tetragonal BaPb<sub>2</sub>F<sub>6</sub> (I4/mmm) by HSE06, of the electrons alone, at long wavelengths → birefringence 0.017, refractive index 1.649
tetragonal Na<sub>3</sub>TlSe (P4/nmm), without spin polarization by r2SCAN+rVV10 → formation energy -0.74 eV/atom
trigonal LaZnGeI (P-3m1) by HSE06 → theoretical band gap 0.90 eV
hexagonal NaLiSn (P6<sub>3</sub>/mmc) by r2SCAN+rVV10 → magnetic moment 0.00 μB/atom
tetragonal MgIr<sub>4</sub>Al<sub>3</sub> (I4/mmm) by r2SCAN → volume 13.6 Å³/atom
trigonal strontium perrhenate (SrRe<sub>2</sub>O<sub>8</sub>) (P-3) by r2SCAN → volume 19.4 Å³/atom
hexagonal Ca<sub>2</sub>NI (P6<sub>3</sub>/mmc) by HSE06 → theoretical band gap 3.42 eV
orthorhombic Ca<sub>2</sub>CdAs<sub>2</sub> (Cmc2<sub>1</sub>) by r2SCAN+rVV10, for one domain at 0 K → size of the longitudinal piezoelectric coefficient d along c 28.4 pC/N
Li3AlF6 (C2) by PBEsol → density 2.77 g/cm³
SbAs3S6 (Pc) by r2SCAN+rVV10 → formation energy -0.20 eV/atom
perovskite HgMnO<sub>3</sub> by r2SCAN+U → formation energy -1.16 eV/atom
orthorhombic LuMoN<sub>3</sub> (Pna2<sub>1</sub>) by r2SCAN+rVV10 → formation energy -1.11 eV/atom
Sm2Ti2O7 (Fd-3m) by r2SCAN → formation energy -3.60 eV/atom
HfZrC2 (P4/mmm) by r2SCAN → magnetic moment 0.00 μB/atom
rhombohedral Cs<sub>2</sub>Pb<sub>2</sub>Te<sub>3</sub> (R32) by r2SCAN → density 4.44 g/cm³, energy above competing phases 141 meV/atom, cohesive energy 2.68 eV/atom
orthorhombic BeSiF<sub>6</sub> (Imm2) by r2SCAN → formation energy -3.33 eV/atom